First-principles data

PBE0-D3(BJ)//ωB97X-D3(BJ) gives the gas-phase dissociative ionization e⁻ + Htriaz → (CH3)2CHNN⁺ (as loosely held pieces) + NHiPr + 2 e⁻ (parent molecule: 1,3-diisopropyltriazene) a reaction threshold energy from thermochemistry at 0 K of 8.62 eV. r2SCAN-D4//ωB97X-D3(BJ) gives the gas-phase dissociative electron attachment e⁻ + HfHF3 → HfF3 + H⁻ (remark: not checked against measurements) a reaction threshold energy from thermochemistry at 0 K of 2.61 eV. B2GP-PLYP-D3(BJ)//ωB97X-D3(BJ) predicts that the gas-phase ion-pair formation e⁻ + Nb(O)Me3 → NbMe3⁺ + O⁻ + e⁻ (remark: not checked against measurements) has a reaction threshold energy from thermochemistry at 0 K of 13.24 eV. B2GP-PLYP-D3(BJ)//ωB97X-D3(BJ) predicts that the gas-phase ion-pair formation e⁻ + InMe2(OCH2CF3) → InMe2⁺ + OCH2CF3⁻ + e⁻ (remark: not checked against measurements) has a reaction threshold energy from thermochemistry at 0 K of 7.05 eV. CCSD(T)//ωB97X-D3(BJ) predicts that F⁻ formation from gaseous CH2F2 by electron-induced ion-pair dissociation, leaving CH2F⁺ (remark: not checked against measurements) has a reaction threshold energy from thermochemistry at 0 K of 10.73 eV. r2SCAN-D4//ωB97X-D3(BJ) predicts that the gas-phase dissociative ionization e⁻ + HfCp2Br → HfCp2 + Br⁺ + 2 e⁻ (remark: not checked against measurements; a ground state's spin is unsure) has a reaction threshold energy from thermochemistry at 0 K of 16.60 eV. ωB97M-V//ωB97X-D3(BJ) gives the dissociation of an isolated IrH2F2 molecule into IrHF2 and H⁻ upon capture of a free electron (remark: not checked against measurements) a reaction threshold energy from thermochemistry at 0 K of 1.77 eV. ωB97M-V//ωB97X-D3(BJ) gives the gas-phase ion-pair formation e⁻ + Ge(allyl)Cl3 → GeCl3⁻ + allyl⁺ + e⁻ (remark: not checked against measurements) a reaction threshold energy from thermochemistry at 0 K of 6.80 eV. ωB97M-V//ωB97X-D3(BJ) predicts that electron-impact cracking of H2NO gas to NH2⁺ + O + 2e⁻ (remark: not checked against measurements) has a reaction threshold energy from thermochemistry at 0 K of 15.02 eV. PBE0-D3(BJ)//ωB97X-D3(BJ) gives the gas-phase dissociative electron attachment e⁻ + SiEtF2 → SiF2 + C2H5⁻ (remark: not checked against measurements) a reaction threshold energy from thermochemistry at 0 K of 2.13 eV. PBE0-D3(BJ)//ωB97X-D3(BJ) predicts that ion-pair production in the gas phase (e + Ru(CO)3(N2) → CO⁺ + Ru(CO)2(N2)⁻ + e) (remark: not checked against measurements) has a reaction threshold energy from thermochemistry at 0 K of 14.20 eV. CCSD(T)//ωB97X-D3(BJ) gives the ionizing electron–Rh(O2CH)2 collision in the gas phase that yields the Rh(O2CH) cation, a neutral O2CH fragment and 2 free electrons (remark: not checked against measurements) a reaction threshold energy from thermochemistry at 0 K of 12.52 eV. ωB97M-V//ωB97X-D3(BJ) predicts that the gas-phase dissociative ionization e⁻ + ZrCl2(OEt) → ZrCl2 + OEt⁺ (rearranged) + 2 e⁻ (remark: not checked against measurements) has a reaction threshold energy from thermochemistry at 0 K of 11.51 eV. ωB97M-V//ωB97X-D3(BJ) gives the gas-phase dissociative ionization e⁻ + Zr(NMe2)2(OH)2 → Zr(NMe2)(OH)2⁺ + NMe2 + 2 e⁻ (remark: not checked against measurements) a reaction threshold energy from thermochemistry at 0 K of 9.51 eV. r2SCAN-D4//ωB97X-D3(BJ) gives the gas-phase dissociative electron attachment e⁻ + SiH3(tBu) → SiH3⁻ + tBu (remark: not checked against measurements) a reaction threshold energy from thermochemistry at 0 K of 1.67 eV. r2SCAN-D4//ωB97X-D3(BJ) predicts that O⁻ formation from gaseous LaOBr by electron-induced ion-pair dissociation, leaving LaBr⁺ (remark: not checked against measurements) has a reaction threshold energy from thermochemistry at 0 K of 11.90 eV. PBE0-D3(BJ)//ωB97X-D3(BJ) gives the gas-phase dissociative electron attachment e⁻ + SiCp → Si + Cp⁻ (remark: not checked against measurements) a reaction threshold energy from thermochemistry at 0 K of 1.42 eV. ωB97M-V//ωB97X-D3(BJ) gives Cl⁻ formation from gaseous TiCl2(NH2) by electron-induced ion-pair dissociation, leaving TiCl(NH2)⁺ (remark: not checked against measurements) a reaction threshold energy from thermochemistry at 0 K of 8.37 eV. ωB97M-V//ωB97X-D3(BJ) predicts that the reaction Mo(C6H6)(CO)3(g) + e⁻ → Mo(CO)3(g) + C6H6⁺(g) + 2e⁻ (remark: not checked against measurements) has a reaction threshold energy from thermochemistry at 0 K of 11.73 eV. B2GP-PLYP-D3(BJ)//ωB97X-D3(BJ) gives the gas-phase dissociative ionization e⁻ + ZrMeF → ZrMe⁺ + F + 2 e⁻ (remark: not checked against measurements; a ground state's spin is unsure) a reaction threshold energy from thermochemistry at 0 K of 12.81 eV. PBE0-D3(BJ)//ωB97X-D3(BJ) predicts that the gas-phase dissociative electron attachment e⁻ + Zn(NH2) → Zn + NH2⁻ (remark: not checked against measurements) has a reaction threshold energy from thermochemistry at 0 K of 0.51 eV. B2GP-PLYP-D3(BJ)//ωB97X-D3(BJ) predicts that electron-impact cracking of HfF3Cl gas to HfF2Cl⁺ + F + 2e⁻ (remark: not checked against measurements) has a reaction threshold energy from thermochemistry at 0 K of 14.86 eV. B2GP-PLYP-D3(BJ)//ωB97X-D3(BJ) gives Br⁻ formation from gaseous SiH2Br by electron-induced ion-pair dissociation, leaving SiH2⁺ (remark: not checked against measurements) a reaction threshold energy from thermochemistry at 0 K of 8.72 eV. r2SCAN-D4//ωB97X-D3(BJ) predicts that the gas-phase dissociative electron attachment e⁻ + InEt(hmds) → InEt⁻ + hmds (hmds: bis(trimethylsilyl)amido) (remark: not checked against measurements) has a reaction threshold energy from thermochemistry at 0 K of 1.76 eV. PBE0-D3(BJ)//ωB97X-D3(BJ) gives dissociative electron attachment to gas-phase FeOCl2 yielding FeCl2⁻ + O (remark: not checked against measurements) a reaction threshold energy from thermochemistry at 0 K of 0.21 eV. r2SCAN-D4//ωB97X-D3(BJ) gives dissociative attachment (e + LiF → Li⁻ + F, gas phase) (remark: not checked against measurements) a reaction threshold energy from thermochemistry at 0 K of 5.30 eV. CCSD(T)//ωB97X-D3(BJ) predicts that dissociative electron attachment to gas-phase MnO2F yielding MnO2⁻ + F (remark: not checked against measurements; some of this molecule's thresholds have a large triples correction; a ground state's spin is unsure; spin-contaminated) has a reaction threshold energy from thermochemistry at 0 K of 2.35 eV. ωB97M-V//ωB97X-D3(BJ) predicts that the gas-phase reaction e + TaF3Cl2 → TaF2Cl2 + F⁺ + 2e (remark: not checked against measurements) has a reaction threshold energy from thermochemistry at 0 K of 23.08 eV. ωB97M-V//ωB97X-D3(BJ) predicts that dissociative electron attachment to gas-phase GaHBr yielding GaH⁻ + Br (remark: not checked against measurements) has a reaction threshold energy from thermochemistry at 0 K of 2.18 eV. ωB97M-V//ωB97X-D3(BJ) gives the gas-phase dissociative electron attachment e⁻ + CuCp(PF3) → CuCp⁻ + PF3 (remark: not checked against measurements; a structure keeps a stray imaginary mode) a reaction threshold energy from thermochemistry at 0 K of 1.00 eV. B2GP-PLYP-D3(BJ)//ωB97X-D3(BJ) gives the gas-phase dissociative ionization e⁻ + Se(NH2)(OiPr) → Se(OiPr)⁺ + NH2 + 2 e⁻ (remark: not checked against measurements) a reaction threshold energy from thermochemistry at 0 K of 10.79 eV. ωB97M-V//ωB97X-D3(BJ) predicts that electron attachment to an isolated Si(CF3)Cl molecule with dissociation into neutral SiCl and the CF3⁻ anion (remark: not checked against measurements) has a reaction threshold energy from thermochemistry at 0 K of 1.21 eV.